First-principles data

| formula | symmetry | system | measured | method | remark | result |
|---|---|---|---|---|---|---|
| Ca10As5ClBr4 | R-3m | - | - | GGA-PBEsol | - | hole mass (harmonic mean over directions) 0.540 m_e |
| W2Mo2Se7Te | Pm | - | - | PBE+D3(BJ) | - | hole mass (harmonic mean over directions) 0.966 m_e |
| Y2O2Te | I4/mmm | (001) biaxial strain, ε = -1% | - | r²SCAN | - | hole mass (harmonic mean over directions) 0.425 m_e; energy relative to the unstrained cell 2.740 meV/atom; mean in-plane stress, positive in tension -2.294 GPa |
| YScIn2N4 | Cm | +4.5% [001]/[010] shear strain | - | r²SCAN | doubtful | hole mass (harmonic mean over directions) 0.574 m_e |
| Mg2SnSiO6 | R3 | - | - | GGA-PBE | doubtful | hole mass (harmonic mean over directions) 2.142 m_e |
| Cs2Pb2Br3I3 | Pmmm | - | - | GGA-PBE | - | hole mass (harmonic mean over directions) 0.164 m_e; shear modulus (Hill average) 7.46 GPa; Young's modulus (Hill average) 19.41 GPa |
| PbGeF8 | C2/m | - | - | r²SCAN+rVV10 | doubtful | hole mass (harmonic mean over directions) 6.644 m_e |
| AlNbO4 | P-4m2 | - | - | revPBE | doubtful | hole mass (harmonic mean over directions) 1.067 m_e |
| HfSnC2O8 | I-4m2 | under 1.5 GPa pressure | - | vdW-DF-cx | - | hole mass (harmonic mean over directions) 2.095 m_e |
| CdSnSi2O7 | C2 | (001) biaxial strain, ε = +0.75% | - | GGA-PBE | - | hole mass (harmonic mean over directions) 1.944 m_e; energy relative to the unstrained cell 0.743 meV/atom; mean in-plane stress, positive in tension 1.468 GPa |
| zinc-blende ZnSe | F-43m | +2.4% biaxial strain in the (001) plane | unstrained ZnSe (zincblende, F-43m): hole mass = 0.6 m_e (300 K) | WC | - | hole mass (harmonic mean over directions) 0.218 m_e; energy relative to the unstrained cell 5.132 meV/atom; mean in-plane stress, positive in tension 1.456 GPa |
| InGa2N3 | P3m1 | - | - | GGA-PBE | - | hole mass (harmonic mean over directions) 0.243 m_e |
| h-BN | P63/mmc | at 1.5 GPa | - | DFT-LDA | doubtful | hole mass (harmonic mean over directions) 0.860 m_e |
| GeSi11 | C2 | +2.25% [100]/[010] shear strain | - | r²SCAN | - | hole mass (harmonic mean over directions) 0.218 m_e; energy relative to the unstrained cell 2.621 meV/atom; shear stress 1.836 GPa |
| Pb2SnTiS6 | Amm2 | - | - | GGA-PBE | doubtful | hole mass (harmonic mean over directions) 1.488 m_e |
| MgLa2O4 | I4/mmm | (001) biaxial strain, ε = -0.8% | - | r²SCAN | doubtful | hole mass (harmonic mean over directions) 1.777 m_e |
| antifluorite K2PtBr6 | - | - | - | GGA-PBE | doubtful | hole mass (harmonic mean over directions) 1.222 m_e |
| InScSe3 | R-3c | - | - | GGA-PBE | - | hole mass (harmonic mean over directions) 0.330 m_e |
| Pb2ZnTe3 | I-4m2 | - | - | rev-vdW-DF2 | doubtful: the gap is so narrow that the bands may be inverted | hole mass (harmonic mean over directions) 0.401 m_e |
| LiZn2InSe4 | I-42m | - | - | GGA-PBE | - | hole mass (harmonic mean over directions) 0.331 m_e |
| GaN | - | - | hole mass = 0.6 m_e (hexagonal, 298 K) | r²SCAN+D3(BJ)-ATM | - | hole mass (harmonic mean over directions) 0.439 m_e |
| MgCd2ZnS4 | P3m1 | +0.8% uniaxial strain along [11-20] | - | DFT-LDA | - | hole mass (harmonic mean over directions) 0.448 m_e |
| Mg4ZrSnO8 | F-43m | - | - | GGA-PBEsol | doubtful | hole mass (harmonic mean over directions) 1.046 m_e |
| calcite-type ScBO3 | - | - | - | GGA-PBE | - | hole mass (harmonic mean over directions) 1.691 m_e |
| MgSn3Cd2O6 | P4mm | under 4.5 GPa pressure | - | optB88-vdW | - | hole mass (harmonic mean over directions) 0.715 m_e |
| InAl2N3 | Cmc21 | - | - | r²SCAN | - | hole mass (harmonic mean over directions) 0.675 m_e |
| rock-salt SrTe | Fm-3m | +0.8% biaxial strain in the (001) plane | - | PBEsol+SOC | - | hole mass (harmonic mean over directions) 0.293 m_e |
| SrNiSi2O6 | C2/c | - | - | GGA-PBEsol | doubtful | hole mass (harmonic mean over directions) 8.089 m_e |
| geikielite (MgTiO3) | - | - | - | r²SCAN | doubtful | hole mass (harmonic mean over directions) 2.244 m_e |
| In4Si3O12 | I-43d | - | - | GGA-PBEsol | doubtful | hole mass (harmonic mean over directions) 5.928 m_e |
| Hf2ZrTiS8 | P2/m | (001) biaxial strain, ε = -3% | - | GLLB-SC | - | hole mass (harmonic mean over directions) 0.334 m_e |
| K2TaNbO6 | P4/mmm | +1.5% [110]/[001] shear strain | - | GGA-PBEsol | doubtful | hole mass (harmonic mean over directions) 1.453 m_e |